Computed values

Within rev-vdW-DF2, the band of the Si-O stretch of OH bonded to Si (the lower in wavenumber of 2 such; 2 modes per cell) at the reacting site after the step O-H* + Si(nPr)(OMe)3 → O-Si(OMe)3* + C3H8 on amorphous SiO2 with 4.1 OH/nm² (in-plane cell area of 1.5 nm²) (remark: one small patch, and a learned potential made the glass; the product may have lower forms) is found to have a mean internuclear distance r of the bonds taking part in the stretch of 1.637 Å.

Within r2SCAN+rVV10, the band of the symmetric N-H stretch of weakly hydrogen-bonded NH2 bonded to Si (4 modes per cell) at the reacting site before the step Ru(chd)(CO)3 → Ru(chd)(CO)2* + CO (chd = 1,3-cyclohexadiene) on β-Si3N4(0001) (NH2: 6.0 nm⁻², NH: 6.0 nm⁻²) (in-plane cell area of 1.5 nm²) is found to have a mean internuclear distance r of the bonds taking part in the stretch of 1.011 Å, a Cartesian interatomic force constant along the bond of 41.8 eV/Å² and a H···N hydrogen-bond length of 2.24 Å.